crystal; space group; theory; G_H [GPa]; Young's modulus (Voigt–Reuss–Hill average) [GPa]; ν_H; polycrystalline P-wave velocity [km s⁻¹]; polycrystalline shear wave velocity [km s⁻¹]; θ_D from elastic constants [K]
ordered SnS0.5Se1.5; C2, No. 5; PET-OMat-S (machine-learned potential); 5.87; 14.57; 0.240; 2.028; 1.186; 121.4